DFT results

Calculations on V_Si (q = 0) (site 5 of 5) in orthorhombic GeSi5 [Cmc21] (36-atom supercell) with r²SCAN yield a mean outward shift of the defect site's first shell of neighbours of -0.071 Å and a largest shift of a host atom of 0.457 Å.